First-principles data

Al6C3N2 in R-3m, Ti substituting for Al (next to 1 N), 1 in 24 by vdW-DF-cx -> cell spin magnetic moment 0.926 Bohr magnetons, highest spin moment of any atom 0.603 Bohr magnetons
InGa₆As₇ in Cm, No. 8, neutral vacancy on the Ga sublattice (site 5 of 6), simulation box of 42 atoms by DFT (r2SCAN) (remark: doubtful: the moment doesn't fit the electron count, so bands are partly filled on this k-mesh) -> cell spin magnetic moment 1.667 Bohr magnetons, highest spin moment of any atom 0.229 Bohr magnetons